Crystal  System  Functional  Remark  Residual outward Ek of escaped O (est., E_recoil = 11.13 eV) [eV]  Residual outward Ek of escaped O (est., E_recoil = 13.82 eV) [eV]
bare a-HfO2  recoil ejection of O from the surface, T = 0 K, cell area A = 1.19 nm², outward recoil ⊥ surface, O bound to 3 substrate Hf atoms, height −1.21 Å relative to the topmost atom  r²SCAN molecular dynamics  not checked against measurements; a learned potential made the glass  0.07  3.38